r²SCAN+rVV10 gives BaCl8Fe2 [I-4] a volume per atom of 28.9 Å^3/atom.